Relaxed structures from a DFT study of the recoil ejection of Al from the surface of initially bare Al(111), then modified (added O: 10.9 per nm²)

They can include metastable forms, forms that only their symmetry keeps from distorting, and reference structures, such as a clean host or a free molecule. Many lattices were held, and may come from another functional. Learned potentials proposed many of the starting structures, and made any amorphous part.

A slab (60 Al and 9 O atoms), relaxed in r2SCAN with the first 24 atoms held:
69
Lattice="9.7696 0 0 -4.8848 8.4608 0 0 0 24.1" pbc="T T F"
Al 3.256 0 2
Al 8.141 0 2
Al 0.814 1.41 2
Al 5.699 1.41 2
Al -1.628 2.82 2
Al 3.256 2.82 2
Al 0.814 4.23 2
Al 5.699 4.23 2
Al -1.628 5.641 2
Al 3.256 5.641 2
Al -4.071 7.051 2
Al 0.814 7.051 2
Al 1.628 0 4.303
Al 6.513 0 4.303
Al -0.814 1.41 4.303
Al 4.071 1.41 4.303
Al 1.628 2.82 4.303
Al 6.513 2.82 4.303
Al -0.814 4.23 4.303
Al 4.071 4.23 4.303
Al -3.256 5.641 4.303
Al 1.628 5.641 4.303
Al -0.814 7.051 4.303
Al 4.071 7.051 4.303
Al 2.433 1.402 6.646
Al -0.002 8.449 6.646
Al 7.327 1.402 6.686
Al -0.007 2.811 6.683
Al 4.878 2.808 6.658
Al 2.435 4.226 6.686
Al 7.317 4.208 6.667
Al -0.005 5.624 6.67
Al 4.871 5.621 6.667
Al -2.458 7.023 6.653
Al 2.437 7.04 6.683
Al 4.873 8.449 6.67
Al 0.824 1.401 9.019
Al 5.718 1.406 8.982
Al -1.616 2.808 9.042
Al 3.243 2.835 8.982
Al 0.801 4.231 9.032
Al 5.69 4.216 9.024
Al -1.642 5.618 9.019
Al 3.24 5.646 9.042
Al 5.686 7.027 9.019
Al 0.801 7.055 9.019
Al -1.637 8.445 8.96
Al 3.263 8.45 9.032
Al 4.067 1.404 11.211
Al 6.413 0.031 11.369
Al 1.701 0.055 11.35
Al 1.705 2.749 11.369
Al 6.416 2.77 11.376
Al 4.076 4.122 11.376
Al -0.803 7.141 11.35
Al -0.798 1.401 11.468
Al -0.815 4.211 11.465
Al 1.612 5.649 11.468
Al 6.49 5.601 11.469
Al 4.055 7.041 11.465
O 7.315 1.398 12.138
O 0.058 2.812 12.149
O 2.438 4.214 12.138
O 7.304 4.165 12.144
O 4.84 5.588 12.144
O -0.044 5.678 12.13
O -2.445 7.046 12.1
O 2.407 7.097 12.149
O -4.83 8.441 12.13
